DFT results

r2SCAN with a full core hole predicts that an O atom (neighbours Ga at 1.85 Å (which has 4 O), Ga at 1.92 Å (5 O), Zn at 2.02 Å (4 O)) in a-GaZnO (Ga:Zn = 5:1) (pristine structure from quench run 8, 1 eV line broadening, absolute energy scale set by the measured peak of ZnO) (remark: such values missed their lab check; a learned potential made the glass) has a X-ray absorption onset E_onset at the O K edge (0.25 Mb criterion) of 532.65 eV, a centre of gravity of the oxygen K-edge X-ray absorption spectrum over 528–548 eV of 538.61 eV, an O K-edge NEXAFS peak position (1st of 2) of 534.4 eV and an O K-edge absorption peak energy (2nd of 2 peaks) of 538.7 eV. LAK with a full core hole on r2SCAN geometries predicts that an O atom (neighbours Zn at 2.00 Å (which has 4 O), In at 2.10 Å (6 O), In at 2.22 Å (6 O), In at 2.22 Å (6 O)) in amorphous InGaZnO4 (cooled at 270 K/ps) (defect-free, quenched sample 6, 1 eV broadening, energy scale calibrated to ZnO's measured peak) (remark: such values missed their lab check; a learned potential made the glass) has a X-ray absorption onset E_onset at the O K edge (0.25 Mb criterion) of 531.97 eV, a centre of gravity of the oxygen K-edge X-ray absorption spectrum over 528–548 eV of 538.29 eV, an O K-edge NEXAFS peak position (1st of 2) of 533.8 eV and an O K-edge absorption peak energy (2nd of 2 peaks) of 538.0 eV. r2SCAN with a full core hole gives the mean spectrum of 64 random O atoms in a-InGaO (In:Ga = 3:1) (defect-free, 1 eV broadening, energy axis calibrated against the measured ZnO peak) (remark: such values missed their lab check; a learned potential made the glass) a X-ray absorption onset E_onset at the O K edge (0.25 Mb criterion) of 531.77 eV, a centre of gravity of the oxygen K-edge X-ray absorption spectrum over 528–548 eV of 538.38 eV, an O K-edge NEXAFS peak position (1st of 2) of 533.8 eV and an O K-edge absorption peak energy (2nd of 2 peaks) of 538.0 eV. r2SCAN with half a core hole predicts that the mean spectrum of 8 random O atoms in amorphous In-Ga-Zn oxide (In:Ga:Zn = 1:3:2) (defect-free, quenched sample 7, 1 eV broadening, energy scale calibrated to ZnO's measured peak) (remark: such values missed their lab check; a learned potential made the glass) has a X-ray absorption onset E_onset at the O K edge (0.25 Mb criterion) of 532.57 eV, a centre of gravity of the oxygen K-edge X-ray absorption spectrum over 528–548 eV of 539.18 eV, an O K-edge NEXAFS peak position (1st of 2) of 535.2 eV and an O K-edge absorption peak energy (2nd of 2 peaks) of 538.0 eV. LAK with a full core hole on r2SCAN geometries predicts that an O atom (neighbours Ga at 1.85 Å (which has 4 O), Zn at 1.89 Å (4 O), Zn at 1.92 Å (4 O)) in a-InGaZnO (In:Ga:Zn = 1:1:4) (pristine structure from quench run 5, 1 eV line broadening, absolute energy scale set by the measured peak of ZnO) (remark: such values missed their lab check; a learned potential made the glass) has a X-ray absorption onset E_onset at the O K edge (0.25 Mb criterion) of 532.21 eV, a centre of gravity of the oxygen K-edge X-ray absorption spectrum over 528–548 eV of 538.63 eV, an O K-edge NEXAFS peak position (1st of 3) of 535.6 eV, an O K-edge absorption peak energy (2nd of 3 peaks) of 543.6 eV and an O K-edge XANES peak position (peak 3 of 3) of 546.3 eV. LAK with a full core hole on r2SCAN geometries predicts that an O atom (neighbours Ga at 1.84 Å (which has 4 O), In at 2.04 Å (6 O), In at 2.28 Å (6 O)) in a-InGaZnO (In:Ga:Zn = 3:2:1) (pristine structure from quench run 1, 1 eV line broadening, absolute energy scale set by the measured peak of ZnO) (remark: such values missed their lab check; a learned potential made the glass) has a X-ray absorption onset E_onset at the O K edge (0.25 Mb criterion) of 531.64 eV, a centre of gravity of the oxygen K-edge X-ray absorption spectrum over 528–548 eV of 538.16 eV, an O K-edge NEXAFS peak position (1st of 2) of 534.3 eV and an O K-edge absorption peak energy (2nd of 2 peaks) of 537.9 eV. LAK with a full core hole on r2SCAN geometries gives an O atom (of a hydroxyl; neighbours Zn at 2.03 Å (which has 4 O), Ga at 2.09 Å (5 O), Zn at 2.09 Å (4 O); H at 0.973 Å; 0.97 Å from the defect) at interstitial H (charge +1; as a hydroxyl; nearest metals Ga at 2.3 Å, Zn at 2.5 Å, Zn at 2.5 Å, Ga at 2.9 Å and Ga at 3.1 Å) in a-GaZnO (Ga:Zn = 2:1) (broadening width 1 eV, energies corrected to reproduce the experimental peak in ZnO) (remark: such values missed their lab check; a learned potential made the glass) a X-ray absorption onset E_onset at the O K edge (0.25 Mb criterion) of 533.49 eV, a centre of gravity of the oxygen K-edge X-ray absorption spectrum over 528–548 eV of 539.39 eV, an O K-edge NEXAFS peak position (1st of 3) of 536.2 eV, an O K-edge absorption peak energy (2nd of 3 peaks) of 539.7 eV and an O K-edge XANES peak position (peak 3 of 3) of 545.4 eV. r2SCAN with a full core hole predicts that an O atom (of a hydroxyl; neighbours In at 2.10 Å (which has 5 O), In at 2.20 Å (6 O); H at 1.008 Å; 1.01 Å from the defect) at interstitial H (charge +1; as a hydroxyl; nearest metals Zn at 2.5 Å, In at 2.6 Å, In at 2.7 Å, Zn at 2.9 Å and In at 3.1 Å) in amorphous In-Ga-Zn oxide (In:Ga:Zn = 2:1:2) (1 eV broadening, energy scale calibrated to ZnO's measured peak) (remark: such values missed their lab check; a learned potential made the glass) has a X-ray absorption onset E_onset at the O K edge (0.25 Mb criterion) of 532.47 eV, a centre of gravity of the oxygen K-edge X-ray absorption spectrum over 528–548 eV of 539.37 eV, an O K-edge NEXAFS peak position (1st of 2) of 533.6 eV and an O K-edge absorption peak energy (2nd of 2 peaks) of 540.0 eV. LAK with a full core hole on r2SCAN geometries predicts that an O atom (neighbours Zn at 1.89 Å (which has 4 O), Zn at 1.91 Å (4 O), Zn at 1.92 Å (4 O)) in a-GaZnO (Ga:Zn = 1:5) (pristine structure from quench run 6, 1 eV line broadening, absolute energy scale set by the measured peak of ZnO) (remark: such values missed their lab check; a learned potential made the glass) has a X-ray absorption onset E_onset at the O K edge (0.25 Mb criterion) of 531.52 eV, a centre of gravity of the oxygen K-edge X-ray absorption spectrum over 528–548 eV of 538.43 eV, an O K-edge NEXAFS peak position (1st of 2) of 533.7 eV and an O K-edge absorption peak energy (2nd of 2 peaks) of 544.9 eV. LAK with a full core hole on r2SCAN geometries predicts that an O atom (neighbours Ga at 1.82 Å (which has 4 O), Ga at 1.86 Å (5 O), Ga at 2.16 Å (5 O)) in am-Ga₂O₃ (lower-energy rearrangement of defect-free quenched sample 6, with a broadening of 1 eV, photon energies calibrated to the peak measured for ZnO) (remark: such values missed their lab check; a learned potential made the glass) has a X-ray absorption onset E_onset at the O K edge (0.25 Mb criterion) of 532.01 eV, a centre of gravity of the oxygen K-edge X-ray absorption spectrum over 528–548 eV of 538.81 eV, an O K-edge NEXAFS peak position (1st of 3) of 534.4 eV, an O K-edge absorption peak energy (2nd of 3 peaks) of 536.1 eV and an O K-edge XANES peak position (peak 3 of 3) of 539.5 eV. LAK with a full core hole on r2SCAN geometries gives an O atom (neighbours Ga at 1.95 Å (which has 5 O), Zn at 2.01 Å (4 O), In at 2.14 Å (6 O), Zn at 2.17 Å (6 O)) in amorphous In-Ga-Zn oxide (In:Ga:Zn = 2:1:1) (defect-free, quenched sample 8, 1 eV broadening, energy scale calibrated to ZnO's measured peak) (remark: such values missed their lab check; a learned potential made the glass) a X-ray absorption onset E_onset at the O K edge (0.25 Mb criterion) of 532.11 eV, a centre of gravity of the oxygen K-edge X-ray absorption spectrum over 528–548 eV of 538.08 eV, an O K-edge NEXAFS peak position (1st of 3) of 534.7 eV, an O K-edge absorption peak energy (2nd of 3 peaks) of 538.7 eV and an O K-edge XANES peak position (peak 3 of 3) of 545.3 eV. r2SCAN with half a core hole gives an O atom (neighbours Zn at 1.96 Å (which has 4 O), Zn at 1.97 Å (4 O), Zn at 2.02 Å (5 O), In at 2.14 Å (6 O)) in a-InZnO (In:Zn = 1:5) (pristine structure from quench run 5, 1 eV line broadening, absolute energy scale set by the measured peak of ZnO) (remark: such values missed their lab check; a learned potential made the glass) a X-ray absorption onset E_onset at the O K edge (0.25 Mb criterion) of 532.00 eV, a centre of gravity of the oxygen K-edge X-ray absorption spectrum over 528–548 eV of 538.87 eV, an O K-edge NEXAFS peak position (1st of 3) of 534.8 eV, an O K-edge absorption peak energy (2nd of 3 peaks) of 537.6 eV and an O K-edge XANES peak position (peak 3 of 3) of 546.1 eV. r2SCAN with half a core hole predicts that an O atom (neighbours Zn at 1.94 Å (which has 4 O), Zn at 1.95 Å (4 O), Zn at 1.96 Å (4 O), Zn at 2.10 Å (5 O)) in amorphous Ga-Zn oxide (Ga:Zn = 1:2) (defect-free, quenched sample 3, 1 eV broadening, energy scale calibrated to ZnO's measured peak) (remark: such values missed their lab check; a learned potential made the glass) has a X-ray absorption onset E_onset at the O K edge (0.25 Mb criterion) of 531.87 eV, a centre of gravity of the oxygen K-edge X-ray absorption spectrum over 528–548 eV of 538.83 eV, an O K-edge NEXAFS peak position (1st of 2) of 537.0 eV and an O K-edge absorption peak energy (2nd of 2 peaks) of 545.6 eV. LAK with a full core hole on r2SCAN geometries gives an O atom (neighbours Zn at 1.93 Å (which has 4 O), Zn at 1.97 Å (4 O), Zn at 1.98 Å (4 O), In at 2.40 Å (5 O); 3.06 Å from the defect) at an O vacancy (charge 0; the missing O was bonded to 3 In and 1 Zn; nearest metals Zn at 1.7 Å, In at 2.0 Å, In at 2.2 Å, In at 2.8 Å and Zn at 3.0 Å) in a-InGaZnO (In:Ga:Zn = 5:1:3) (broadening width 1 eV, energies corrected to reproduce the experimental peak in ZnO) (remark: such values missed their lab check; a learned potential made the glass; it may ionize in a larger cell) a X-ray absorption onset E_onset at the O K edge (0.25 Mb criterion) of 531.48 eV, a centre of gravity of the oxygen K-edge X-ray absorption spectrum over 528–548 eV of 538.41 eV, an O K-edge NEXAFS peak position (1st of 4) of 532.8 eV, an O K-edge absorption peak energy (2nd of 4 peaks) of 536.7 eV, an O K-edge XANES peak position (peak 3 of 4) of 539.3 eV and a location of the 4th of 4 maxima in the O K-edge absorption cross-section of 545.8 eV. r2SCAN with a full core hole gives an O atom (neighbours Ga at 1.82 Å (which has 4 O), Ga at 1.85 Å (4 O), Ga at 1.91 Å (4 O); 2.44 Å from the defect) at an O vacancy (charge +2; the missing O was bonded to 3 Ga; nearest metals Ga at 2.1 Å, Ga at 2.4 Å, Ga at 3.0 Å, Ga at 3.1 Å and Ga at 3.6 Å) in a-InGaO (In:Ga = 1:5) (broadening width 1 eV, energies corrected to reproduce the experimental peak in ZnO) (remark: such values missed their lab check; a learned potential made the glass; includes a lasting rearrangement of the glass) a X-ray absorption onset E_onset at the O K edge (0.25 Mb criterion) of 533.04 eV, a centre of gravity of the oxygen K-edge X-ray absorption spectrum over 528–548 eV of 538.84 eV, an O K-edge NEXAFS peak position (1st of 2) of 535.4 eV and an O K-edge absorption peak energy (2nd of 2 peaks) of 538.0 eV. r2SCAN with half a core hole gives an O atom (neighbours Zn at 2.00 Å (which has 5 O), In at 2.11 Å (6 O), In at 2.15 Å (5 O), In at 2.28 Å (6 O)) in a-InGaZnO (In:Ga:Zn = 5:1:6) (pristine structure from quench run 5, 1 eV line broadening, absolute energy scale set by the measured peak of ZnO) (remark: such values missed their lab check; a learned potential made the glass) a X-ray absorption onset E_onset at the O K edge (0.25 Mb criterion) of 531.56 eV, a centre of gravity of the oxygen K-edge X-ray absorption spectrum over 528–548 eV of 538.82 eV, an O K-edge NEXAFS peak position (1st of 3) of 533.7 eV, an O K-edge absorption peak energy (2nd of 3 peaks) of 539.0 eV and an O K-edge XANES peak position (peak 3 of 3) of 540.6 eV. LAK with a full core hole on r2SCAN geometries gives an O atom (neighbours Ga at 1.81 Å (which has 4 O), In at 2.10 Å (6 O), In at 2.11 Å (6 O); 3.83 Å from the defect) at an O vacancy (charge +2; the missing O was bonded to 1 In and 2 Ga; nearest metals Ga at 1.8 Å, Ga at 2.2 Å, In at 2.7 Å, Ga at 3.5 Å and Ga at 3.5 Å) in a-InGaO (In:Ga = 1:2) (broadening width 1 eV, energies corrected to reproduce the experimental peak in ZnO) (remark: such values missed their lab check; a learned potential made the glass; includes a lasting rearrangement of the glass) a X-ray absorption onset E_onset at the O K edge (0.25 Mb criterion) of 532.03 eV, a centre of gravity of the oxygen K-edge X-ray absorption spectrum over 528–548 eV of 538.47 eV, an O K-edge NEXAFS peak position (1st of 2) of 534.0 eV and an O K-edge absorption peak energy (2nd of 2 peaks) of 538.3 eV. r2SCAN with half a core hole gives an O atom (neighbours Ga at 1.88 Å (which has 4 O), Zn at 1.98 Å (4 O), Zn at 2.04 Å (4 O), In at 2.48 Å (6 O)) in a-InGaZnO (In:Ga:Zn = 1:2:1) (pristine structure from quench run 6, 1 eV line broadening, absolute energy scale set by the measured peak of ZnO) (remark: such values missed their lab check; a learned potential made the glass) a X-ray absorption onset E_onset at the O K edge (0.25 Mb criterion) of 532.30 eV, a centre of gravity of the oxygen K-edge X-ray absorption spectrum over 528–548 eV of 538.62 eV and an O K-edge absorption peak energy (single peak) of 534.9 eV. LAK with a full core hole on r2SCAN geometries predicts that an O atom (neighbours Zn at 1.93 Å (which has 4 O), Zn at 1.94 Å (4 O), Zn at 2.01 Å (5 O), Zn at 2.46 Å (4 O)) in a-InZnO (In:Zn = 1:2) (lower-energy rearrangement of defect-free quenched sample 7, with a broadening of 1 eV, photon energies calibrated to the peak measured for ZnO) (remark: such values missed their lab check; a learned potential made the glass) has a X-ray absorption onset E_onset at the O K edge (0.25 Mb criterion) of 531.58 eV, a centre of gravity of the oxygen K-edge X-ray absorption spectrum over 528–548 eV of 538.55 eV, an O K-edge NEXAFS peak position (1st of 2) of 533.5 eV and an O K-edge absorption peak energy (2nd of 2 peaks) of 544.4 eV. LAK with a full core hole on r2SCAN geometries gives an O atom (neighbours Ga at 1.92 Å (which has 4 O), Zn at 1.97 Å (4 O), Zn at 1.99 Å (4 O), Zn at 2.05 Å (4 O); 2.48 Å from the defect) at an O vacancy (charge +2; the missing O was bonded to 1 In and 3 Zn; nearest metals Zn at 2.0 Å, Zn at 2.0 Å, Zn at 2.3 Å, In at 2.4 Å and In at 3.3 Å) in a-InGaZnO (In:Ga:Zn = 1:1:2) (broadening width 1 eV, energies corrected to reproduce the experimental peak in ZnO) (remark: such values missed their lab check; a learned potential made the glass; includes a lasting rearrangement of the glass) a X-ray absorption onset E_onset at the O K edge (0.25 Mb criterion) of 532.42 eV, a centre of gravity of the oxygen K-edge X-ray absorption spectrum over 528–548 eV of 538.43 eV, an O K-edge NEXAFS peak position (1st of 3) of 535.9 eV, an O K-edge absorption peak energy (2nd of 3 peaks) of 537.7 eV and an O K-edge XANES peak position (peak 3 of 3) of 544.3 eV. r2SCAN with a full core hole gives an O atom (neighbours Zn at 1.95 Å (which has 4 O), Zn at 2.05 Å (5 O), In at 2.14 Å (4 O), In at 2.27 Å (6 O); 1.93 Å from the defect) at an O vacancy (charge +2; the missing O was bonded to 1 In and 3 Zn; nearest metals Zn at 2.3 Å, In at 2.3 Å, Zn at 2.6 Å, Zn at 2.7 Å and Zn at 2.7 Å) in a-InZnO (In:Zn = 1:3) (broadening width 1 eV, energies corrected to reproduce the experimental peak in ZnO) (remark: such values missed their lab check; a learned potential made the glass) a X-ray absorption onset E_onset at the O K edge (0.25 Mb criterion) of 531.54 eV, a centre of gravity of the oxygen K-edge X-ray absorption spectrum over 528–548 eV of 538.43 eV, an O K-edge NEXAFS peak position (1st of 3) of 534.6 eV, an O K-edge absorption peak energy (2nd of 3 peaks) of 541.1 eV and an O K-edge XANES peak position (peak 3 of 3) of 544.9 eV. r2SCAN with half a core hole gives an O atom (neighbours Ga at 1.96 Å (which has 5 O), Ga at 1.96 Å (5 O), In at 2.22 Å (5 O)) in a-InGaZnO (In:Ga:Zn = 1:4:1) (pristine structure from quench run 1, 1 eV line broadening, absolute energy scale set by the measured peak of ZnO) (remark: such values missed their lab check; a learned potential made the glass) a X-ray absorption onset E_onset at the O K edge (0.25 Mb criterion) of 531.41 eV, a centre of gravity of the oxygen K-edge X-ray absorption spectrum over 528–548 eV of 538.66 eV, an O K-edge NEXAFS peak position (1st of 2) of 534.6 eV and an O K-edge absorption peak energy (2nd of 2 peaks) of 539.0 eV. r2SCAN with a full core hole predicts that the O atom (of those within 4 Å) whose 1s level changes most at an O vacancy (charge +2) in a-InGaO (In:Ga = 1:1) (remark: such values missed their lab check; a learned potential made the glass; some sites aren't minima in HSE06; some sites include a lasting rearrangement of the glass) has an O K-edge XAS onset energy averaged over 38 sites (at a cross section of 0.25 Mb, broadened by 1 eV, aligned to the experimental ZnO peak) of 531.87 eV, an O K-edge XANES onset energy (minimum across 38 sites, 0.25 Mb cross-section criterion, 1 eV broadening, energy scale aligned with the measured ZnO peak) of 530.46 eV, an O K-edge XANES onset energy (maximum across 38 sites, 0.25 Mb cross-section criterion, 1 eV broadening, energy scale aligned with the measured ZnO peak) of 532.97 eV, a 1σ spread in the O K-edge onset energy across 38 sites of 0.55 eV, a ⟨E_onset⟩ of O K-edge XAS over the 10 sites bound to 2 In and 1 Ga (σ = 0.25 Mb, 1 eV smearing, energy scale set by the measured ZnO peak) of 531.50 eV and a ⟨E_onset⟩ of O K-edge XAS over the 3 sites bound to 2 In and 2 Ga (σ = 0.25 Mb, 1 eV smearing, energy scale set by the measured ZnO peak) of 532.53 eV. r2SCAN with half a core hole predicts that an O atom (neighbours Zn at 1.92 Å (which has 4 O), In at 2.08 Å (5 O), In at 2.10 Å (6 O), Zn at 2.41 Å (5 O)) in amorphous In-Zn oxide (In:Zn = 1:1) (defect-free, quenched sample 6, rearranged to a lower form, 1 eV broadening, energy scale calibrated to ZnO's measured peak) (remark: such values missed their lab check; a learned potential made the glass) has a X-ray absorption onset E_onset at the O K edge (0.25 Mb criterion) of 531.47 eV, a centre of gravity of the oxygen K-edge X-ray absorption spectrum over 528–548 eV of 538.62 eV, an O K-edge NEXAFS peak position (1st of 3) of 534.6 eV, an O K-edge absorption peak energy (2nd of 3 peaks) of 540.9 eV and an O K-edge XANES peak position (peak 3 of 3) of 546.2 eV.